First-principles data

At the scalar-relativistic r2SCAN level, a two-atom system of uncharged Si and Tc in free space (lowest electronic state found, positive if the Tc end is positive) shows a dipole at 1.1 Å internuclear separation of 1.91 D, a dipole at 1.2 Å internuclear separation of 2.03 D, a dipole at 1.3 Å internuclear separation of 1.20 D, a dipole at 1.4 Å internuclear separation of 0.52 D, a dipole at 1.5 Å internuclear separation of -0.04 D and a dipole at 1.6 Å internuclear separation of 0.59 D. According to PBE0-D3(BJ), gaseous Sb(SH)3 has a dipole moment of 1.59 D, an energy of the highest occupied molecular orbital of -7.17 eV, a calculated HOMO–LUMO gap of 5.52 eV, a ZPE correction to the electronic energy of 72.7 kJ/mol, a standard molar entropy at 298 K of 389 J/(mol K) and a harmonic IR peak position of the most intense band of 334 1/cm. According to PBE0-D3(BJ), gaseous AsMe2I has a dipole moment of 2.65 D, an energy of the highest occupied molecular orbital of -6.86 eV, a calculated HOMO–LUMO gap of 5.32 eV, a ZPE correction to the electronic energy of 196.1 kJ/mol, a standard molar entropy at 298 K of 360 J/(mol K) and a harmonic IR peak position of the most intense band of 842 1/cm. At the ωB97M-V without VV10//ωB97X-D3(BJ) level, gaseous RuO2 (name: ruthenium dioxide) shows a dipole moment of 1.73 D and an isotropic static electronic polarizability of 5.69 Å3. According to scalar-relativistic r2SCAN, an isolated pair of neutral Cd and Ta atoms (lowest electronic state found, positive if the Ta end is positive) has a dipole at 2.6 Å internuclear separation of 1.02 D and a dipole at 2.8 Å internuclear separation of 0.95 D. At the ωB97M-V without VV10//ωB97X-D3(BJ) level, gaseous SnMe3Ph (name: trimethyl(phenyl)tin) shows a dipole moment of 0.23 D. According to PBE0-D3(BJ), gaseous Hf(NMe2)4(OH2) (remark: a species has a lower, rearranged form) has a dipole moment of 1.51 D, an energy of the highest occupied molecular orbital of -5.58 eV, a calculated HOMO–LUMO gap of 5.15 eV, a ZPE correction to the electronic energy of 918.5 kJ/mol, a standard molar entropy at 298 K of 672 J/(mol K) and a harmonic IR peak position of the most intense band of 2959 1/cm. At the ωB97M-V without VV10//ωB97X-D3(BJ) level, gaseous MoCl2Br3 (name: tribromodichloromolybdenum) shows a dipole moment of 1.52 D.